First-principles data

Crystal	Space group	Theory	ρ_calc [g/cm^3]	Energy relative to competing phases [meV per atom]	Crystal binding energy relative to isolated atoms [eV atom⁻¹]	Total DOS at the Fermi energy [per eV per atom]
technetium osmium carbide Tc2Os3C	P-6m2	DFT (r2SCAN)	17.06	39	7.45	0.46